Computed values

Within DFT-PBE, IrCo2 [P3m1] (-0.5% [1-100] uniaxial strain) is found to have a lattice parameter a of 2.635 Å, a lattice parameter c of 12.30 Å, a density ρ of 13.88 g/cm3, a mean NN distance of 2.527 Å, a shortest bond length from Co to its first coordination sphere of 2.459 Å and a maximum first-shell bond length around cobalt of 2.648 Å.

Within DFT-PBE, CdInGaO4 [Imma] (-1.5% (100) biaxial strain) is found to have a lattice parameter a of 6.377 Å, a cell length b of 6.401 Å, a lattice parameter c of 8.915 Å, a density ρ of 6.588 g/cm3, a mean NN distance of 2.075 Å and a shortest bond length from Cd to its first coordination sphere of 2.184 Å.

AgInSTe [I212121] (-0.75% uniaxial strain along [010]) was studied in DFT-PBEsol, where its lattice parameter a equals 6.037 Å, its cell length b equals 6.145 Å, its lattice parameter c equals 12.08 Å, its density ρ equals 5.666 g/cm3, its mean NN distance equals 2.579 Å and its shortest bond length from Ag to its first coordination sphere equals 2.516 Å.

AgAl [P-6m2] (-1% (0001) biaxial strain) was studied in DFT-PBEsol, where its lattice parameter a equals 2.889 Å, its lattice parameter c equals 4.424 Å, its density ρ equals 7.003 g/cm3, its mean NN distance equals 2.770 Å, its shortest bond length from Al to its first coordination sphere equals 2.770 Å and its maximum first-shell bond length around aluminum equals 2.889 Å.

Within rev-vdW-DF2, SnWTe4 [P-6m2] is found to have a lattice parameter a of 3.622 Å, a lattice parameter c of 14.95 Å, a density ρ of 7.947 g/cm3, a mean NN distance of 2.921 Å, a shortest bond length from W to its first coordination sphere of 2.756 Å and a maximum first-shell bond length around tungsten of 2.756 Å.

CaCu3Zn2 [Cmmm] (-3% biaxial strain in the (010) plane) was studied in DFT-PBE, where its lattice parameter a equals 5.098 Å, its cell length b equals 9.196 Å, its lattice parameter c equals 4.007 Å, its density ρ equals 6.390 g/cm3, its mean NN distance equals 2.580 Å and its shortest bond length from Cu to its first coordination sphere equals 2.500 Å.

GaAlN2 [P3m1] was studied in DFT-PBEsol, where its lattice parameter a equals 3.146 Å, its lattice parameter c equals 5.097 Å, its density ρ equals 4.739 g/cm3 and its mean NN distance equals 1.909 Å.

MnFeNi6 [P4/mmm] was studied in DFT-PBE, where its lattice parameter a equals 5.030 Å, its lattice parameter c equals 3.564 Å, its density ρ equals 8.525 g/cm3 and its mean NN distance equals 2.502 Å.

Within DFT (LDA), GaAlSb2 [Cm] is found to have a lattice parameter a of 15.99 Å, a cell length b of 4.300 Å, a lattice parameter c of 10.26 Å, a density ρ of 4.994 g/cm3, a mean NN distance of 2.630 Å and a conventional unit cell angle β of 105.9 deg.

Within DFT-PBEsol, PdNiGeSi [Pmn2_1] is found to have a lattice parameter a of 3.446 Å, a cell length b of 5.456 Å, a lattice parameter c of 5.914 Å, a density ρ of 7.939 g/cm3, a mean NN distance of 2.363 Å and a shortest bond length from Ge to its first coordination sphere of 2.401 Å.

Sr2HfSnO6 [P4/mbm] was studied in DFT-PBE, where its lattice parameter a equals 5.777 Å, its lattice parameter c equals 8.289 Å, its density ρ equals 6.825 g/cm3 and its mean NN distance equals 2.186 Å.

Within DFT-PBEsol, rock-salt LuBi [Fm-3m] (+1.6% uniaxial strain along [111]) is found to have a lattice parameter a of 6.144 Å, a density ρ of 11.00 g/cm3, a mean NN distance of 3.072 Å, a shortest bond length from Bi to its first coordination sphere of 3.072 Å, a maximum first-shell bond length around bismuth of 3.072 Å and a mean lateral strain ε_lat of -0.515 %. Experiment gives unstrained LuBi (NaCl type, Fm-3m) a = 6.156 Å.

RuNbO4 [Cmmm] (+1.2% biaxial strain in the (001) plane) was studied in DFT-PBE, where its lattice parameter a equals 6.778 Å, its cell length b equals 6.815 Å, its lattice parameter c equals 3.016 Å, its density ρ equals 6.150 g/cm3, its mean NN distance equals 2.022 Å and its shortest bond length from Ru to its first coordination sphere equals 2.036 Å.

Within DFT-PBEsol, HfSnS4 [Imma] is found to have a lattice parameter a of 7.198 Å, a cell length b of 7.297 Å, a lattice parameter c of 10.40 Å, a density ρ of 5.171 g/cm3 and a mean NN distance of 2.540 Å.

CoCuSi4 [R-3m] (at 4 GPa) was studied in DFT-PBEsol, where its lattice parameter a equals 3.823 Å, its lattice parameter c equals 18.65 Å, its density ρ equals 4.958 g/cm3, its mean NN distance equals 2.294 Å, its shortest bond length from Co to its first coordination sphere equals 2.257 Å and its maximum first-shell bond length around cobalt equals 2.312 Å.

Within DFT-PBE, YTe [P6_3/mmc] is found to have a lattice parameter a of 4.242 Å, a lattice parameter c of 7.617 Å, a density ρ of 6.057 g/cm3 and a mean NN distance of 3.102 Å.